DFT results

Within r²SCAN, Ru3Sn7(110) surface (No. 229) (terminated by a half layer of Sn over Ru) is found to have a surface energy per unit area of 1.14 J/m2.
Within r2SCAN+U, BaSrFe4O8(0001) surface (No. 162) (terminated by a half layer of Sr over 3 O) is found to have a surface energy per unit area of 0.93 J/m2.
Within r2SCAN+U, Zn2VO(PO4)2(310) surface (No. 108) (terminated by O over O, O and ZnOP) is found to have a surface energy per unit area of 0.76 J/m2.
The (110) surface of Mg2SnGeN4 (Pmn21) (ending in GeN over MgN) was studied in r²SCAN, where its surface energy per unit area equals 1.70 J/m2.
Within r²SCAN, orthorhombic FeTe2(101) surface (terminated by Te over Fe) is found to have a surface energy per unit area of 0.66 J/m2.
Ni(VO)2(PO4)2(010) surface (No. 14) (terminated by a half layer of O over V) was studied in r2SCAN+U, where its surface energy per unit area equals 1.38 J/m2.
LaCoSi(001) surface (No. 129) (terminated by La over Si) was studied in r2SCAN+rVV10, where its surface energy per unit area equals 0.54 J/m2.
Within r²SCAN, InCrO4F(001) surface (No. 12) (terminated by F over InO2) is found to have a surface energy per unit area of 0.54 J/m2.